Calculated properties

Compound & Case & Functional & Remark & Ti 2p3/2 BE shift from the substrate signal [eV] \\
\hline
clean TiN(100) & surface Ti atom (bonded to 5 N, and to N of the adsorbate; 0.1 Å below the adsorbate-free surface's top heavy atom; one of 2 alike) beside the adsorbed product of the step Hf(NMe2)4 → Hf(NMe2)3* + NMe2*, surface coverage 0.86 nm⁻² & RPBE ΔSCF on r2SCAN+rVV10 geometries & its lab check passed, but had no case like this; the program warned about the relaxation's electronic state; the product may have lower forms & -0.07 \\
clean (001)-oriented C54 TiSi$_{2}$ surface & surface Ti atom (bonded to 8 Si, and to O of the adsorbate; level with the adsorbate-free surface's top heavy atom) beside intact adsorbed H2O, surface coverage 0.64 nm⁻² & RPBE ΔSCF on r2SCAN+rVV10 geometries & its lab check passed, but had no case like this; the thin slab distorts; the surface is metastable, as it has a lower form & 0.60 \\